Sr2AgPdNi8 (P-6m2) | BEEF-vdW | density of electronic states g(E) within roughly 0.4 eV on either side of the Fermi level 1.119 states/eV per atom | spin polarization around the Fermi energy -46.50 % | largest atomic spin magnetic moment 0.528 Bohr magnetons
IrNi7GeSi7 (Pm), Au replacing Ni (site 7 of 7), 1-in-14 replacement | r2SCAN+rVV10 | density of electronic states g(E) within roughly 0.4 eV on either side of the Fermi level 0.265 states/eV per atom
ZrVN2 (I41/amd), Co replacing vanadium, 1-in-8 replacement | vdW-DF (remark: not the ground state) | density of electronic states g(E) within roughly 0.4 eV on either side of the Fermi level 0.591 states/eV per atom | spin polarization around the Fermi energy 44.76 % | cell spin magnetic moment 14.32 Bohr magnetons | largest atomic spin magnetic moment 2.033 Bohr magnetons
rock-salt hafnium(IV) carbide (Fm-3m), Pt replacing Hf, 1-in-16 replacement | HSE12s | density of electronic states g(E) within roughly 0.4 eV on either side of the Fermi level 0.088 states/eV per atom
Mg4Rh7As6 (Im-3m), Mn replacing Mg, 1-in-8 replacement | HISS | density of electronic states g(E) within roughly 0.4 eV on either side of the Fermi level 0.239 states/eV per atom | spin polarization around the Fermi energy 0.18 % | cell spin magnetic moment 4.681 Bohr magnetons | largest atomic spin magnetic moment 4.615 Bohr magnetons
NbPtCu (P-6m2) | optPBE-vdW | density of electronic states g(E) within roughly 0.4 eV on either side of the Fermi level 0.629 states/eV per atom
blue gold (AuIn2) | HSE12s | density of electronic states g(E) within roughly 0.4 eV on either side of the Fermi level 0.279 states/eV per atom
HgGeTe (P3m1), Ga replacing Hg, 11.1% Ga substitution | LDA | density of electronic states g(E) within roughly 0.4 eV on either side of the Fermi level 0.296 states/eV per atom
ZrTiIr2Co2Zn2 (P-4m2), Na replacing Zr, 1-in-4 replacement | r²SCAN | density of electronic states g(E) within roughly 0.4 eV on either side of the Fermi level 0.417 states/eV per atom
MoTaS4 (P-6m2), As substituting for S (next to 3 Mo), 1 in 16 | vdW-DF-cx | density of electronic states g(E) within roughly 0.4 eV on either side of the Fermi level 0.505 states/eV per atom
Ni3AgCu4 (Pmm2), neutral vacancy on the Ni sublattice (next to 6 Cu and 6 Ni), 32-atom host supercell | r2SCAN+rVV10 | density of electronic states g(E) within roughly 0.4 eV on either side of the Fermi level 0.787 states/eV per atom | spin polarization around the Fermi energy -45.11 % | cell spin magnetic moment 4.083 Bohr magnetons | largest atomic spin magnetic moment 0.586 Bohr magnetons
Ca3Mg8La (R3m), Mn substituting for Mg (site 1 of 4), 1 in 32 | rVV10 | density of electronic states g(E) within roughly 0.4 eV on either side of the Fermi level 0.781 states/eV per atom | spin polarization around the Fermi energy -4.65 % | cell spin magnetic moment 3.715 Bohr magnetons | largest atomic spin magnetic moment 3.689 Bohr magnetons